Calculations on a neutral Si vacancy (V<sub>Si</sub>) in a sheet of SiAsS (36 atoms per supercell) with SG4 yield an electron affinity of 4.96 eV.
Calculations on Al at the Sn position (Al<sub>Sn</sub>) (4-fold site) in Ca<sub>2</sub>Pt<sub>4</sub>ZnSn<sub>3</sub> (C222, no. 21) (1 out of 9) with PBEsol yield a density of states N(E) averaged over approximately E<sub>F</sub> ± 0.4 eV of 0.492 states/eV per atom.
With PBEsol, we obtain for Sr<sub>2</sub>In<sub>3</sub>Bi<sub>2</sub> (C2/m, no. 12) a density of states N(E) averaged over approximately E<sub>F</sub> ± 0.2 eV of 0.486 states/eV per atom.
With HSE06, we obtain for Cu4CdHgSi2O8 (Pm) (remark: doubtful: it includes the strain energy of another functional's geometry) an enthalpy of mixing ΔH<sub>mix</sub> from the Pmn21 end members Cu<sub>2</sub>HgSiO<sub>4</sub> and Cu<sub>2</sub>CdSiO<sub>4</sub> of 1.476 meV atom⁻¹.
With r2SCAN, we obtain for P at the Si position (P<sub>Si</sub>) (site 1 of 5) in ordered Sn<sub>0.1</sub>Si<sub>0.9</sub> (Cm, no. 8) (1 out of 27) a ΔE<sub>sub</sub> of 0.41 eV.
Calculations on a neutral In-on-Pt antisite (site 3 of 3) in Pt8In2P (P4/mmm) (33-atom cell) with r2SCAN (remark: doubtful: the result may have an error that comes from the set-up or the analysis) yield a mean radial shift ⟨Δr⟩ of the defect's first neighbours (negative if inward) of 0.230 Å.
Calculations on Ga7PAs2Sb4 (Imm2) with PBEsol+D3(BJ) yield a theoretical energy gap between occupied and unoccupied states of 0.095 eV.
Calculations on La<sub>6</sub>Pt<sub>4</sub>CuAuIn<sub>6</sub> (P-62m, no. 189) with v2-sregTM yield a density of states N(E) averaged over approximately E<sub>F</sub> ± 0.4 eV of 0.596 states/eV per atom.
Calculations on a (110) slab of full-Heusler MgPd<sub>2</sub>Sb (slab thickness = 9.1 Å) with MGGAC yield a WF of 4.40 eV.
With PBEsol+DMFT, we obtain for a neutral Ba vacancy (V<sub>Ba</sub>) in BaCrNiAs<sub>2</sub> (I-4m2, no. 119) (25 atoms per supercell) a largest screened d-shell local moment in the paramagnetic phase of 1.676 μB and a max. d-shell μ<sub>inst</sub> of 2.599 μB.
With HSE06, we obtain for a (110) slab of Fe<sub>2</sub>PtPdNi<sub>2</sub> (P4/mmm, no. 123) (slab thickness = 11.1 Å) (remark: doubtful: the cells may be in different spin or electronic states, so their differences needn't come from the stated change) a magnetic moment of 1.46 Bohr magnetons per atom.
With PBEsol, we obtain for MoPt<sub>3</sub>Pd<sub>3</sub> (P6<sub>3</sub>/m, no. 176) (remark: without LO-TO splitting) a highest-frequency Γ mode without LO–TO splitting of 226 cm-1.
Calculations on RuPd2Pt6 (Immm) with PET-OMat-S (machine-learned potential) yield a K<sub>0</sub> of 221 GPa.
Calculations on a sheet of ZrMo2Se4Te2 (Cm) (2 layers) with vdW-DF3-opt1 (remark: doubtful) yield a WF of 5.13 eV.
Calculations on a neutral vanadium vacancy (Vac<sub>V</sub>) in Zr<sub>2</sub>Ti<sub>2</sub>VN<sub>5</sub> (R-3m, no. 166) (supercell size: 40 atoms, reference: pure elements) with r2SCAN (remark: doubtful) yield an E<sub>form</sub> of 1.75 eV.
Calculations on MgMoPt6 (P4/mmm) with PBEsol yield a density of states N(E) averaged over approximately E<sub>F</sub> ± 0.4 eV of 0.680 states/eV per atom.
With HSE06, we obtain for Cu at the Pd position (Cu<sub>Pd</sub>) (5-fold site) in LaPd<sub>2</sub>Al<sub>4</sub>Si (P4/nmm, no. 129) (1 out of 8) a density of states N(E) averaged over approximately E<sub>F</sub> ± 0.4 eV of 0.283 states/eV per atom.
Calculations on a (11-20) slab of Sr<sub>4</sub>Te<sub>3</sub> (R-3m, no. 166) (slab thickness = 11.5 Å) with mBEEF yield a WF of 2.54 eV.
Calculations on Ba<sub>4</sub>AgIn (P4/mmm, no. 123) with PET-OMat-S (machine-learned potential) yield a lowest optical phonon frequency at Γ (imaginary shown as negative) of 17.92 cm-1.
Calculations on Eu<sub>2</sub>Cu<sub>3</sub>AuGe<sub>4</sub> (C222, no. 21) with SevenNet-l3i5 (machine-learned potential) yield a modulus of rigidity (Hill average) of 27.14 GPa, a VRH-averaged elastic modulus E of 72.84 GPa, a highest phonon frequency at q = 0 for the cell used in the calculation of 203.1 cm-1, an enthalpy of mixing ΔH<sub>mix</sub> from the I4/mmm end members EuCu<sub>2</sub>Ge<sub>2</sub> and EuAu<sub>2</sub>Ge<sub>2</sub> of -1.385 meV atom⁻¹, a Voigt-Reuss-Hill Poisson ratio ν<sub>VRH</sub> of 0.342 and a polycrystalline longitudinal sound velocity of 3.618 km s⁻¹.
With HSE06, we obtain for the (111) surface of Hf2Rh6C (Fm-3m) (9.2 Å film) (remark: doubtful: it includes the strain energy of another functional's geometry) a surface energy per unit area of 2.50 J/m2.
With HSE06, we obtain for a (001) slab of Mg<sub>5</sub>MnPt<sub>6</sub> (Immm, no. 71) (slab thickness = 6.2 Å) (remark: doubtful: it includes the strain energy of another functional's geometry) a surface energy per unit area of 1.55 J/m2.
With r2SCAN, we obtain for Ir2Ni (Pnma) a density of states N(E) averaged over approximately E<sub>F</sub> ± 0.4 eV of 1.288 states/eV per atom.
Calculations on As at the Sn position (As<sub>Sn</sub>) in Mg<sub>6</sub>GaSn (P4/mmm, no. 123) (1 out of 8) with HSE06 (remark: doubtful: it includes the strain energy of another functional's geometry) yield a ΔE<sub>sub</sub> of -0.30 eV.
Calculations on a (110) slab of Al<sub>2</sub>SiS (I-42d, no. 122) (slab thickness = 7.8 Å) with SCAN+rVV10 yield an E<sub>vac</sub> − E<sub>VBM</sub> of 5.26 eV.
With PBEsol, we obtain for B<sub>6</sub>P (R-3m, no. 166) an E<sub>form</sub> of -0.29 eV per atom. In experiments on it, the formation enthalpy is -129.7 kJ/mol (298 K, from white phosphorus; uncertainty up to 25 kcal/mol; assumed Debye temperature used, vapour equilibrium).
Calculations on a (001) slab of Pd<sub>4</sub>Ag<sub>5</sub> (I4/mmm, no. 139) (slab thickness = 4.0 Å) with r²SCAN+D3(BJ) (remark: doubtful: the k-mesh, or the interpolation on it, may be too coarse) yield a WF of 4.64 eV.
Calculations on Cd at the Au position (Cd<sub>Au</sub>) in Cs<sub>5</sub>AuAs<sub>2</sub> (R-3m, no. 166) (1 out of 4) with PBEsol yield a theoretical widest DOS gap near the Fermi level E<sub>F</sub> of 0.619 eV and a theoretical energy gap between occupied and unoccupied states of 0.000 eV.
Calculations on a (100) slab of KLi<sub>2</sub>F<sub>3</sub> (I4/mmm, no. 139) (slab thickness = 5.6 Å) with PBEsol yield an electron affinity of 1.04 eV.
Calculations on Li at the Zr position (Li<sub>Zr</sub>) in BaZrO<sub>3</sub> (I4/mcm, no. 140) (1 out of 6) with PBEsol yield a lattice constant a of 5.883 Å, a c-axis length of 8.372 Å, a doped-site bond distance d<sub>avg</sub>, averaged over the 6 nearest neighbours of 2.116 Å and a change in average atomic volume of -0.580 %.
Calculations on ordered Zn<sub>0.5</sub>Hg<sub>0.5</sub>Se<sub>0.25</sub>Te<sub>0.5</sub>S<sub>0.25</sub> (P1, no. 1) with PBEsol yield an average distance between Hg and its 4 nearest neighbours of 2.716 Å.
With HSE12s, we obtain for Si at the P position (Si<sub>P</sub>) in MgSnP<sub>2</sub>O<sub>8</sub> (C2/m, no. 12) (1 out of 6) (remark: doubtful) a theoretical widest DOS gap near the Fermi level E<sub>F</sub> of 2.997 eV.